Calculated properties

We ran MS2 on fluorite HfO₂ (remark: doubtful: it includes the strain energy of another functional's geometry) and found that its energy per atom referenced to the P21/c structure is 81.12 meV atom⁻¹.

We ran LAK on rutile TiO₂ (remark: doubtful: it includes the strain energy of another functional's geometry) and found that its energy per atom referenced to the P21/c structure is -58.53 meV atom⁻¹.